Simulation summary

Th₄Pa₃Ru₃ in Pnma | DFT-r2SCAN | bulk modulus 91 GPa
TiFeGe in P-62m | DFT-r2SCAN | bulk modulus 144 GPa
WOsB in C2/m | DFT-r2SCAN | bulk modulus 357 GPa
Mg₂BN₂Cl in C2/m | DFT-r2SCAN | bulk modulus 41 GPa
Zr6CoSn2 in P-62m | DFT-r2SCAN | bulk modulus 115 GPa
La₃Zn₈ in Immm | DFT-PBE | bulk modulus 58 GPa
MoPdP₈ in P-31c | DFT-r2SCAN | bulk modulus 145 GPa
NaIO₂F₂ in Cmcm | DFT-PBE | bulk modulus 25 GPa